First-principles data

With PET-MAD-S 1.6 (machine-learned potential), we obtain for Zr4PtCu in I422 a Voigt–Reuss–Hill shear modulus of 26.85 GPa, a polycrystalline Young's modulus (Hill) of 74.35 GPa, a C11 of 150.4 GPa, a C12 of 115.1 GPa, a C13 of 77.41 GPa and a C33 of 137.0 GPa. With HISS+SOC, we obtain for the Ir2Rh3(010) surface in P21/m, No. 11 (3.8 Å slab) a near-Fermi-level density of states (DOS, window half-width ≈ 0.2 eV) of 0.929 states/eV per atom. Calculations on sulfur-site lead (Pb_S) in β-GaS in P63/mmc, No. 194 (1-in-16 replacement) with PBEsol+D3(BJ) (remark: doubtful: the moment doesn't fit the electron count, so bands are partly filled on this k-mesh) yield a calculated HOMO-LUMO energy gap ΔE_HL of 0.000 eV. With PBEsol, we obtain for indium-site lead (Pb_In) in In3Ti5 in P63/mcm, No. 193 (1-in-12 replacement) a substitution energy E_sub of -0.13 eV. Calculations on a neutral nitrogen interstitial (N_i) in Al2N2TaTi3 in P3m1, No. 156 (periodic cell with 32 atoms) with HSE06 yield a near-Fermi-level density of states (DOS, window half-width ≈ 0.4 eV) of 0.324 states/eV per atom. With PBEsol, we obtain for Al3BaH3Ra2Si3 in R3, No. 146 a CBM effective mass of 0.24 m_e. With r2SCAN, we obtain for a (001) slab of Pd4PtRh (thickness ≈ 13 Å, indices referred to the ordered cell) a near-Fermi-level density of states (DOS, window half-width ≈ 0.2 eV) of 2.064 states/eV per atom. Calculations on a neutral niobium-on-molybdenum antisite defect (Nb_Mo) in MoNb4Si3 in C2/c, No. 15 (periodic cell with 32 atoms) with r2SCAN yield a near-Fermi-level density of states (DOS, window half-width ≈ 0.4 eV) of 0.542 states/eV per atom. With r2SCAN, we obtain for a neutral interstitial hydrogen atom (H_i) in ordered Mg0.5Zn0.5O in Pmc21, No. 26 (32 atoms per supercell, pure elements as reference) a ΔE_f of 2.00 eV. Calculations on Ga6InNP3Sb3 in Cm, No. 8 with PET-OMat-S (machine-learned potential) yield an enthalpy of formation of -0.13 eV atom⁻¹. With PET-OMat-S (machine-learned potential), we obtain for BaClH in P4/nmm, No. 129 a bulk modulus B_0 of 32 GPa. With r2SCAN+rVV10, we obtain for the NSnZr3(100) surface in Cmcm, No. 63 (3.4 Å slab) a work function Φ of 3.51 eV. With r2SCAN, we obtain for the neutral gold vacancy (V_Au) in AuBa3 in Cmcm, No. 63 (periodic cell with 24 atoms) a near-Fermi-level density of states (DOS, window half-width ≈ 0.4 eV) of 1.264 states/eV per atom. Calculations on InSb3S2Te4 in Pm with HSE06+D3 yield an average nearest-neighbor distance around S (CN = 3) of 2.640 Å. Calculations on selenium-site phosphorus (P_Se) (site 5 of 5) in ordered TaPtSe2.5Te1.5 in P3m1, No. 156 (1-in-20 replacement) with SevenNet-l3i5 (machine-learned potential) (remark: doubtful: it includes the strain energy of another functional's geometry) yield a substitution energy E_sub of -0.07 eV. Calculations on a neutral Pd interstitial in PdAu7 in Fm-3m (32-atom cell, Pd-rich) with HSE06 (remark: doubtful: it includes the strain energy of another functional's geometry) yield a ΔE_f of 3.89 eV. Calculations on the IrLa2(10-10) surface in P-3m1, No. 164 (14.6 Å slab) with r2SCAN yield a near-Fermi-level density of states (DOS, window half-width ≈ 0.2 eV) of 0.959 states/eV per atom. With HSE06, we obtain for the (100) surface of TiCoNiZn in I-4m2 (7.7 Å film) a near-Fermi-level density of states (DOS, window half-width ≈ 0.2 eV) of 0.485 states/eV per atom. Calculations on the AgPt2Sc4Zn(11-20) surface in R-3m, No. 166 (9.3 Å slab) with PBEsol yield a work function Φ of 3.71 eV. With OFR2, we obtain for niobium-site zirconium (Zr_Nb) in Ir2NbRh in P4/mmm, No. 123 (1-in-8 replacement) (remark: doubtful: it includes the strain energy of another functional's geometry) a substitution energy E_sub of -0.72 eV. With HSE06, we obtain for silver-site zinc (Zn_Ag) in AgGa2LiS4 in I-4, No. 82 (1-in-4 replacement) a calculated largest energy gap near the Fermi level of 2.852 eV and a calculated HOMO-LUMO energy gap ΔE_HL of 0.000 eV. With HSE06, we obtain for the Hf2N(001) surface in Pnnm, No. 58 (9.6 Å slab) a near-Fermi-level density of states (DOS, window half-width ≈ 0.2 eV) of 0.425 states/eV per atom. Calculations on FeRuSnZr in P-43m, No. 215 with AM05 yield a near-Fermi-level density of states (DOS, window half-width ≈ 0.4 eV) of 0.371 states/eV per atom. Calculations on a neutral As vacancy in HfTiAsP in P63mc (32-atom cell, from the pure elements) with AM05 (remark: doubtful: it includes the strain energy of another functional's geometry) yield a ΔE_f of 3.65 eV.